First-principles data

crystal  symmetry  system  functional  remark  result
LaPd$_{2}$Au  P4/mmm  -  r2SCAN  -  density of states within about 0.2 eV of the Fermi level 0.234 states/eV per atom; mean Fermi velocity 6.129 10⁵ m/s
ZrIr$_{2}$Li  P4/mmm  -  PBEsol  -  elastic constant C33 232.8 GPa; elastic constant C44 88.63 GPa; Drude plasma energy (mean over directions) 5.412 eV; Drude plasma energy (in the basal plane) 5.919 eV; Drude plasma energy (along c) 4.221 eV; resistivity times mean free path, ρλ (mean over directions) 10.16 10⁻¹⁶ Ω m²
trigonal Li$_{2}$ZrF$_{6}$  -  -  vdW-DF3-opt2  -  formation energy -3.56 eV per atom
HfTi$_{2}$  P$\bar{6}$2m  -  PET-OMat-S (machine-learned potential)  -  volume 19.1 Å³ per atom
ordered Mg$_{0.75}$Hg$_{0.25}$S  P$\bar{4}$3m  at 1 GPa  PET-MAD-S 1.6 (machine-learned potential)  -  mean lattice thermal conductivity at 300 K 5.734 W/(m K); mean lattice thermal conductivity at 300 K with a single isotope of each element 5.867 W/(m K)
SnGe2  Imm2  -  vdW-DF3-opt1  -  formation energy 0.04 eV per atom
FrCsKLaI$_{6}$  F$\bar{4}$3m  -  rev-vdW-DF2  -  volume 52.5 Å³ per atom
ZrRhCuSn  F$\bar{4}$3m  -  rev-vdW-DF2  doubtful: it includes the strain energy of another functional's geometry  formation energy -0.55 eV per atom